[rev-vdW-DF2] MoF5 adsorbed on Si-terminated Mo3Si(110) precovered with 14.8 F per nm², 1.35 nm² cell (remark: the surface itself rearranges; an adsorbed state may be short-lived; the layer has a lower arrangement that the search missed; may include a further rebuilding of the surface): shortest bond from adsorbate F to surface Mo = 2.09 Å, longest Mo-F bond length within the adsorbate = 2.10 Å